Relaxed structures from a DFT study of SiH3(NiPr2) adsorbed on GaN(0001), with NH2 on three in four of the top Ga atoms and NH3 on the rest

They can include metastable forms and reference structures, such as a clean host or a free molecule. Learned potentials proposed many of the starting structures, and made any amorphous part.

A slab (C6Ga48H53N61Si), relaxed in r2SCAN+rVV10 with the first 57 atoms held:
169
Lattice="11.0056 0 0 -5.5028 9.5311 0 0 0 33" pbc="T T F"
H 1.828 0.011 5
H -0.904 1.588 5
H 1.828 3.165 5
H 7.331 3.188 5
H 4.598 4.766 5
H 7.33 6.342 5
H 1.827 6.365 5
H -0.904 7.942 5
H 1.828 9.52 5
N 7.339 0.003 6.02
N 4.586 1.588 5.954
N 10.085 1.588 6.02
N 1.836 3.18 6.02
N 7.339 3.174 6.02
N -0.917 4.766 5.954
N 4.582 4.766 6.02
N -3.667 6.357 6.02
N 1.836 6.351 6.02
N -0.921 7.942 6.02
N 4.586 7.943 5.954
N -3.667 9.528 6.02
Ga 3.708 0.068 6.603
Ga 0.917 1.588 6.64
Ga 6.341 1.589 6.604
Ga 3.708 3.109 6.603
Ga -1.795 3.245 6.604
Ga 0.839 4.766 6.603
Ga 6.42 4.766 6.64
Ga -1.795 6.286 6.603
Ga 3.708 6.422 6.603
Ga 0.917 7.943 6.64
Ga 6.342 7.943 6.603
Ga 3.708 9.463 6.604
N 3.668 0 8.56
N 9.171 0 8.56
N 0.917 1.589 8.56
N 6.42 1.589 8.56
N -1.834 3.177 8.56
N 3.668 3.177 8.56
N 0.917 4.766 8.56
N 6.42 4.766 8.56
N -1.834 6.354 8.56
N 3.668 6.354 8.56
N -4.586 7.943 8.56
N 0.917 7.943 8.56
Ga 1.834 0 9.198
Ga 7.337 0 9.198
Ga -0.917 1.589 9.198
Ga 4.586 1.589 9.198
Ga 1.834 3.177 9.198
Ga 7.337 3.177 9.198
Ga -0.917 4.766 9.198
Ga 4.586 4.766 9.198
Ga -3.668 6.354 9.198
Ga 1.834 6.354 9.198
Ga -0.917 7.943 9.198
Ga 4.586 7.943 9.198
N 1.835 0.003 11.145
N -0.912 1.585 11.137
N 4.585 1.586 11.146
N 1.83 3.171 11.136
N 7.337 3.183 11.137
N -0.92 4.766 11.146
N 4.593 4.764 11.136
N 1.832 6.359 11.136
N 7.334 6.354 11.145
N -0.916 7.94 11.144
N 4.588 7.944 11.146
N 1.829 9.528 11.137
Ga 9.165 0.004 11.781
Ga 0.917 1.587 11.805
Ga 6.426 1.593 11.781
Ga 3.664 3.181 11.777
Ga 9.171 3.168 11.782
Ga 0.922 4.765 11.776
Ga 6.422 4.766 11.804
Ga 3.668 6.348 11.775
Ga -1.84 6.356 11.793
Ga -4.581 7.946 11.793
Ga 0.915 7.944 11.8
Ga -1.833 9.525 11.793
N 9.157 0.004 13.722
N 0.917 1.585 13.745
N 6.43 1.6 13.721
N 3.661 3.184 13.715
N 9.174 3.159 13.723
N 0.926 4.764 13.713
N 6.423 4.766 13.743
N 3.668 6.344 13.712
N -1.845 6.35 13.748
N 0.913 7.943 13.738
N -4.584 7.953 13.748
N -1.826 9.523 13.747
Ga 4.591 1.602 14.286
Ga -0.909 4.752 14.284
Ga 4.571 7.941 14.288
Ga 1.844 0.013 14.408
Ga 7.323 0.002 14.39
Ga 10.093 1.574 14.401
Ga 1.831 3.179 14.396
Ga 7.345 3.186 14.4
Ga 4.586 4.761 14.392
Ga 1.839 6.354 14.38
Ga 7.32 6.355 14.408
Ga -0.909 7.927 14.408
N 7.186 0.075 16.302
N 1.985 0.163 16.311
N 10.098 1.413 16.316
N 4.649 1.696 16.278
N 1.728 3.195 16.31
N 7.479 3.271 16.314
N -0.864 4.653 16.273
N 4.628 4.659 16.302
N 1.891 6.434 16.29
N 7.118 6.402 16.311
N -0.844 7.733 16.313
N 4.458 7.935 16.281
H 4.697 2.702 16.537
H -0.017 4.114 16.542
H 3.563 7.474 16.536
H 5.491 1.182 16.584
H 1.843 2.217 16.589
H -1.731 4.18 16.582
H 5.41 5.253 16.59
H 0.982 6.826 16.552
H 4.483 8.919 16.599
H 8.056 0.441 16.682
H 3.793 1.284 16.657
H -0.068 1.853 16.685
H 9.35 1.98 16.707
H 7.372 2.338 16.704
H 2.543 3.648 16.713
H 6.672 3.769 16.681
H 3.821 5.12 16.709
H 1.864 5.498 16.686
H -0.798 5.599 16.655
H -3.658 7.303 16.711
H 5.242 7.396 16.657
H -1.737 7.474 16.714
H 1.652 8.658 16.668
H -2.846 9.049 16.709
H 1.12 0.08 16.833
H 7.615 5.689 16.833
H -0.483 8.523 16.836
H 0.384 6.017 18.631
H 3.088 5.967 18.705
H 1.776 7.63 18.743
H 6.065 0.239 18.833
H 8.584 0.203 18.95
H 0.455 4.359 19.232
H 2.948 4.322 19.327
C 0.438 5.409 19.537
C 2.969 5.376 19.616
H -0.396 8.47 19.576
C 1.754 8.178 19.691
H 3.912 8.366 19.718
C 0.512 9.07 19.671
C 3.032 9.011 19.77
H -0.468 5.588 20.12
H 3.84 5.546 20.251
C 1.686 5.763 20.35
H 5.938 0.128 20.59
H 8.578 0.034 20.709
N 1.706 7.171 20.764
H 1.652 5.174 21.275
Si 1.263 7.561 22.376
H -0.206 7.545 22.655
H 1.742 8.927 22.705
H 1.888 6.565 23.282

A slab (C6Ga48H53N61Si), relaxed in r2SCAN+rVV10 with the first 57 atoms held:
169
Lattice="11.0056 0 0 -5.5028 9.5311 0 0 0 33" pbc="T T F"
H 1.828 0.011 5
H -0.904 1.588 5
H 1.828 3.165 5
H 7.331 3.188 5
H 4.598 4.766 5
H 7.33 6.342 5
H 1.827 6.365 5
H -0.904 7.942 5
H 1.828 9.52 5
N 7.339 0.003 6.02
N 4.586 1.588 5.954
N 10.085 1.588 6.02
N 1.836 3.18 6.02
N 7.339 3.174 6.02
N -0.917 4.766 5.954
N 4.582 4.766 6.02
N -3.667 6.357 6.02
N 1.836 6.351 6.02
N -0.921 7.942 6.02
N 4.586 7.943 5.954
N -3.667 9.528 6.02
Ga 3.708 0.068 6.603
Ga 0.917 1.588 6.64
Ga 6.341 1.589 6.604
Ga 3.708 3.109 6.603
Ga -1.795 3.245 6.604
Ga 0.839 4.766 6.603
Ga 6.42 4.766 6.64
Ga -1.795 6.286 6.603
Ga 3.708 6.422 6.603
Ga 0.917 7.943 6.64
Ga 6.342 7.943 6.603
Ga 3.708 9.463 6.604
N 3.668 0 8.56
N 9.171 0 8.56
N 0.917 1.589 8.56
N 6.42 1.589 8.56
N -1.834 3.177 8.56
N 3.668 3.177 8.56
N 0.917 4.766 8.56
N 6.42 4.766 8.56
N -1.834 6.354 8.56
N 3.668 6.354 8.56
N -4.586 7.943 8.56
N 0.917 7.943 8.56
Ga 1.834 0 9.198
Ga 7.337 0 9.198
Ga -0.917 1.589 9.198
Ga 4.586 1.589 9.198
Ga 1.834 3.177 9.198
Ga 7.337 3.177 9.198
Ga -0.917 4.766 9.198
Ga 4.586 4.766 9.198
Ga -3.668 6.354 9.198
Ga 1.834 6.354 9.198
Ga -0.917 7.943 9.198
Ga 4.586 7.943 9.198
N 1.836 0.003 11.144
N -0.913 1.586 11.137
N 4.587 1.587 11.146
N 1.831 3.173 11.136
N 7.338 3.183 11.137
N -0.919 4.766 11.147
N 4.593 4.765 11.136
N 1.832 6.36 11.136
N 7.335 6.353 11.145
N -0.914 7.939 11.144
N 4.588 7.944 11.146
N 1.83 9.528 11.137
Ga 9.165 0.004 11.782
Ga 0.917 1.588 11.8
Ga 6.429 1.593 11.781
Ga 3.666 3.182 11.775
Ga 9.172 3.169 11.783
Ga 0.923 4.768 11.777
Ga 6.422 4.766 11.805
Ga 3.667 6.348 11.777
Ga -1.839 6.356 11.793
Ga -4.581 7.945 11.791
Ga 0.917 7.944 11.805
Ga -1.832 9.525 11.79
N 9.157 0.004 13.724
N 0.917 1.587 13.739
N 6.435 1.599 13.722
N 3.664 3.185 13.711
N 9.176 3.162 13.725
N 0.927 4.768 13.715
N 6.423 4.767 13.745
N -1.844 6.35 13.748
N 3.665 6.344 13.715
N 0.916 7.944 13.745
N -4.584 7.952 13.745
N -1.824 9.523 13.742
Ga 4.594 1.602 14.279
Ga -0.907 4.753 14.289
Ga 4.572 7.94 14.287
Ga 1.844 0.015 14.396
Ga 7.325 0.003 14.401
Ga 10.094 1.575 14.396
Ga 1.833 3.179 14.386
Ga 7.347 3.188 14.401
Ga 4.585 4.762 14.393
Ga 1.838 6.355 14.395
Ga 7.321 6.356 14.409
Ga -0.909 7.927 14.408
N 7.185 0.076 16.316
N 1.992 0.158 16.297
N 10.11 1.414 16.31
N 4.655 1.696 16.264
N 1.739 3.19 16.299
N 7.483 3.273 16.316
N -0.848 4.657 16.281
N 4.621 4.664 16.305
N 1.904 6.432 16.308
N 7.121 6.397 16.312
N -0.848 7.731 16.31
N 4.464 7.937 16.278
H 4.701 2.7 16.529
H -0.002 4.113 16.542
H 3.57 7.475 16.54
H 5.494 1.181 16.581
H 3.799 1.284 16.642
H 1.857 2.21 16.57
H -1.714 4.189 16.595
H 5.413 5.246 16.589
H 1.003 6.826 16.59
H 4.489 8.922 16.59
H 8.049 0.444 16.705
H -0.052 1.852 16.669
H 9.365 1.983 16.706
H 7.379 2.338 16.704
H 2.561 3.643 16.689
H 6.674 3.766 16.685
H 3.824 5.148 16.707
H 1.884 5.498 16.707
H -0.772 5.605 16.658
H -3.652 7.293 16.723
H 5.249 7.401 16.657
H -1.737 7.464 16.715
H 1.648 8.66 16.684
H -2.837 9.028 16.666
H 1.13 0.047 16.822
H 7.614 5.677 16.828
H -0.487 8.517 16.838
H 3.543 0.154 18.604
H 1.879 1.48 18.728
H 3.511 2.871 18.712
H 10.781 0.172 18.822
H -0.271 2.67 18.928
H 5.197 0.27 19.218
H 5.152 2.774 19.344
C 4.146 0.217 19.514
H -4.353 8.793 19.497
C 0.505 0.133 19.636
C 4.096 2.748 19.627
C 1.333 1.416 19.675
H 1.032 3.565 19.729
C 0.437 2.65 19.76
H -1.515 8.832 20.086
C 3.749 1.44 20.34
H 3.891 3.605 20.271
H 5.459 9.528 20.571
N 2.339 1.378 20.748
H -0.145 2.649 20.687
H 4.336 1.406 21.265
Si 1.942 1.671 22.393
H 0.596 1.118 22.686
H 1.916 3.109 22.799
H 2.964 0.999 23.234

A slab (C6Ga48H53N61Si), relaxed in r2SCAN+rVV10 with the first 57 atoms held:
169
Lattice="11.0056 0 0 -5.5028 9.5311 0 0 0 33" pbc="T T F"
H 1.828 0.011 5
H -0.904 1.588 5
H 1.828 3.165 5
H 7.331 3.188 5
H 4.598 4.766 5
H 7.33 6.342 5
H 1.827 6.365 5
H -0.904 7.942 5
H 1.828 9.52 5
N 7.339 0.003 6.02
N 4.586 1.588 5.954
N 10.085 1.588 6.02
N 1.836 3.18 6.02
N 7.339 3.174 6.02
N -0.917 4.766 5.954
N 4.582 4.766 6.02
N -3.667 6.357 6.02
N 1.836 6.351 6.02
N -0.921 7.942 6.02
N 4.586 7.943 5.954
N -3.667 9.528 6.02
Ga 3.708 0.068 6.603
Ga 0.917 1.588 6.64
Ga 6.341 1.589 6.604
Ga 3.708 3.109 6.603
Ga -1.795 3.245 6.604
Ga 0.839 4.766 6.603
Ga 6.42 4.766 6.64
Ga -1.795 6.286 6.603
Ga 3.708 6.422 6.603
Ga 0.917 7.943 6.64
Ga 6.342 7.943 6.603
Ga 3.708 9.463 6.604
N 3.668 0 8.56
N 9.171 0 8.56
N 0.917 1.589 8.56
N 6.42 1.589 8.56
N -1.834 3.177 8.56
N 3.668 3.177 8.56
N 0.917 4.766 8.56
N 6.42 4.766 8.56
N -1.834 6.354 8.56
N 3.668 6.354 8.56
N -4.586 7.943 8.56
N 0.917 7.943 8.56
Ga 1.834 0 9.198
Ga 7.337 0 9.198
Ga -0.917 1.589 9.198
Ga 4.586 1.589 9.198
Ga 1.834 3.177 9.198
Ga 7.337 3.177 9.198
Ga -0.917 4.766 9.198
Ga 4.586 4.766 9.198
Ga -3.668 6.354 9.198
Ga 1.834 6.354 9.198
Ga -0.917 7.943 9.198
Ga 4.586 7.943 9.198
N 1.835 0.003 11.145
N -0.912 1.585 11.138
N 4.586 1.587 11.146
N 1.83 3.171 11.136
N 7.337 3.183 11.138
N -0.92 4.766 11.146
N 4.593 4.764 11.136
N 1.832 6.36 11.136
N 7.333 6.354 11.144
N -0.916 7.94 11.144
N 4.587 7.944 11.146
N 1.83 9.529 11.137
Ga 9.164 0.004 11.782
Ga 0.916 1.587 11.805
Ga 6.427 1.593 11.781
Ga 3.664 3.182 11.777
Ga 9.171 3.168 11.782
Ga 0.923 4.766 11.776
Ga 6.421 4.766 11.805
Ga 3.667 6.348 11.776
Ga -1.84 6.356 11.791
Ga -4.581 7.946 11.792
Ga 0.917 7.944 11.802
Ga -1.834 9.526 11.791
N 9.156 0.004 13.724
N 0.917 1.586 13.745
N 6.432 1.6 13.722
N 3.662 3.186 13.714
N 9.175 3.16 13.724
N 0.926 4.766 13.713
N 6.422 4.767 13.745
N -1.845 6.349 13.744
N 3.666 6.345 13.713
N 0.916 7.945 13.74
N -4.583 7.953 13.746
N -1.826 9.524 13.745
Ga 4.591 1.603 14.284
Ga -0.909 4.753 14.284
Ga 4.571 7.94 14.284
Ga 1.845 0.013 14.408
Ga 7.323 0.004 14.397
Ga 10.093 1.574 14.402
Ga 1.832 3.179 14.394
Ga 7.346 3.188 14.4
Ga 4.585 4.763 14.393
Ga 1.837 6.355 14.386
Ga 7.321 6.356 14.408
Ga -0.91 7.926 14.402
N 7.181 0.074 16.312
N 1.984 0.162 16.309
N 10.098 1.412 16.318
N 4.643 1.703 16.272
N 1.735 3.196 16.308
N 7.477 3.27 16.315
N -0.857 4.657 16.273
N 4.618 4.671 16.307
N 1.896 6.417 16.299
N 7.122 6.401 16.311
N -0.839 7.724 16.3
N 4.466 7.934 16.276
H 4.688 2.708 16.532
H -0.011 4.116 16.54
H 3.576 7.47 16.537
H 5.481 1.19 16.591
H 1.838 2.217 16.587
H -1.722 4.187 16.587
H 5.41 5.254 16.589
H -0.785 5.606 16.649
H 0.989 6.806 16.575
H 5.256 7.399 16.648
H 4.488 8.919 16.59
H 8.052 0.423 16.705
H 3.788 1.291 16.651
H -0.071 1.855 16.686
H 9.346 1.977 16.705
H 7.367 2.334 16.698
H 2.562 3.636 16.702
H 6.669 3.767 16.681
H 3.818 5.16 16.7
H 1.866 5.473 16.674
H -3.638 7.296 16.717
H -1.728 7.472 16.713
H 1.625 8.656 16.671
H -2.844 9.053 16.711
H 1.119 0.073 16.831
H 7.616 5.68 16.827
H -0.464 8.506 16.826
H 2.214 7.653 18.556
H 4.237 0.279 18.768
H 0.766 5.66 18.88
H -2.438 7.704 19.07
H -0.978 5.555 19.158
H 6.489 0.136 19.43
H 3.24 8.837 19.385
C 2.432 8.114 19.52
C 0.001 5.533 19.647
Si -1.519 8.69 19.708
H 0.125 4.548 20.104
N -0.003 7.971 20.055
C 1.202 8.819 20.09
H 2.803 7.336 20.193
C 0.091 6.645 20.689
H -2.271 9.253 20.87
H 1.074 6.585 21.164
H -1.966 6.474 21.376
H 7.863 0.487 21.484
C 1.484 9.366 21.49
C -0.953 6.453 21.788
H 6.135 0.405 21.865
H 1.683 8.551 22.191
H -0.824 5.485 22.275
H -0.876 7.237 22.543

A slab (C6Ga48H53N61Si), relaxed in r2SCAN+rVV10 with the first 57 atoms held:
169
Lattice="11.0056 0 0 -5.5028 9.5311 0 0 0 33" pbc="T T F"
H 1.828 0.011 5
H -0.904 1.588 5
H 1.828 3.165 5
H 7.331 3.188 5
H 4.598 4.766 5
H 7.33 6.342 5
H 1.827 6.365 5
H -0.904 7.942 5
H 1.828 9.52 5
N 7.339 0.003 6.02
N 4.586 1.588 5.954
N 10.085 1.588 6.02
N 1.836 3.18 6.02
N 7.339 3.174 6.02
N -0.917 4.766 5.954
N 4.582 4.766 6.02
N -3.667 6.357 6.02
N 1.836 6.351 6.02
N -0.921 7.942 6.02
N 4.586 7.943 5.954
N -3.667 9.528 6.02
Ga 3.708 0.068 6.603
Ga 0.917 1.588 6.64
Ga 6.341 1.589 6.604
Ga 3.708 3.109 6.603
Ga -1.795 3.245 6.604
Ga 0.839 4.766 6.603
Ga 6.42 4.766 6.64
Ga -1.795 6.286 6.603
Ga 3.708 6.422 6.603
Ga 0.917 7.943 6.64
Ga 6.342 7.943 6.603
Ga 3.708 9.463 6.604
N 3.668 0 8.56
N 9.171 0 8.56
N 0.917 1.589 8.56
N 6.42 1.589 8.56
N -1.834 3.177 8.56
N 3.668 3.177 8.56
N 0.917 4.766 8.56
N 6.42 4.766 8.56
N -1.834 6.354 8.56
N 3.668 6.354 8.56
N -4.586 7.943 8.56
N 0.917 7.943 8.56
Ga 1.834 0 9.198
Ga 7.337 0 9.198
Ga -0.917 1.589 9.198
Ga 4.586 1.589 9.198
Ga 1.834 3.177 9.198
Ga 7.337 3.177 9.198
Ga -0.917 4.766 9.198
Ga 4.586 4.766 9.198
Ga -3.668 6.354 9.198
Ga 1.834 6.354 9.198
Ga -0.917 7.943 9.198
Ga 4.586 7.943 9.198
N 1.836 0.005 11.144
N -0.912 1.586 11.138
N 4.587 1.586 11.147
N 1.83 3.172 11.136
N 7.338 3.181 11.136
N -0.919 4.766 11.146
N 4.591 4.765 11.135
N 1.831 6.361 11.137
N 7.334 6.354 11.144
N -0.914 7.941 11.144
N 4.586 7.945 11.145
N 1.829 9.528 11.139
Ga 9.164 0.005 11.783
Ga 0.916 1.588 11.805
Ga 6.428 1.592 11.784
Ga 3.664 3.181 11.776
Ga 9.171 3.169 11.783
Ga 0.924 4.767 11.777
Ga 6.421 4.764 11.798
Ga 3.666 6.35 11.776
Ga -1.837 6.356 11.789
Ga -4.583 7.949 11.788
Ga 0.916 7.944 11.806
Ga -1.833 9.526 11.793
N 9.156 0.006 13.725
N 0.917 1.587 13.744
N 6.433 1.6 13.726
N 3.662 3.183 13.713
N 9.174 3.162 13.725
N 0.928 4.767 13.715
N 6.421 4.763 13.734
N 3.665 6.347 13.713
N -1.842 6.35 13.742
N 0.914 7.944 13.747
N -4.586 7.957 13.739
N -1.825 9.524 13.747
Ga 4.592 1.602 14.287
Ga -0.907 4.754 14.286
Ga 4.571 7.942 14.288
Ga 1.844 0.015 14.406
Ga 7.323 0.003 14.403
Ga 10.093 1.576 14.401
Ga 1.833 3.179 14.394
Ga 7.346 3.19 14.402
Ga 4.586 4.763 14.383
Ga 1.838 6.355 14.395
Ga 7.318 6.355 14.382
Ga -0.911 7.926 14.41
N 7.181 0.074 16.317
N 1.985 0.165 16.307
N 10.103 1.419 16.315
N 4.645 1.701 16.279
N 1.738 3.198 16.307
N 7.475 3.291 16.318
N -0.845 4.662 16.276
N 4.613 4.676 16.296
N 1.907 6.425 16.309
N 7.119 6.404 16.281
N -0.843 7.735 16.315
N 4.471 7.943 16.281
H 4.69 2.707 16.534
H 0.003 4.119 16.537
H 3.582 7.477 16.549
H 5.486 1.189 16.594
H 1.843 2.22 16.589
H -1.708 4.191 16.594
H 5.405 5.261 16.576
H 1.011 6.828 16.595
H 4.492 8.928 16.593
H 8.037 0.458 16.708
H 3.788 1.29 16.655
H -0.067 1.866 16.683
H 9.35 1.977 16.709
H 7.374 2.363 16.721
H 2.562 3.644 16.701
H 6.666 3.789 16.682
H 3.812 5.176 16.674
H 1.871 5.487 16.699
H -0.773 5.609 16.655
H -3.622 7.308 16.654
H 5.26 7.41 16.655
H -1.729 7.491 16.74
H 1.661 8.658 16.685
H -2.847 9.056 16.715
H 1.122 0.091 16.835
H 7.651 5.697 16.777
H -0.458 8.524 16.824
H -2.607 5.284 18.7
H -3.898 7.71 18.711
H 6.3 5.745 18.755
H 4.994 3.673 18.865
H 3.836 5.918 18.908
H -1.204 6.181 19.297
H -2.38 8.381 19.325
H 6.573 3.457 19.645
C -2.119 5.665 19.601
C -3.318 7.901 19.618
C 5.615 3.976 19.711
C 5.814 5.491 19.702
C 4.476 6.227 19.739
H 4.629 7.306 19.68
H -1.843 4.804 20.211
H -3.886 8.597 20.237
C -3.049 6.601 20.377
H 5.113 3.651 20.628
H 3.944 6.014 20.669
N 6.707 5.946 20.781
H -2.534 6.875 21.305
Si 6.545 5.395 22.399
H 7.221 4.098 22.704
H 5.108 5.216 22.724
H 7.148 6.42 23.288
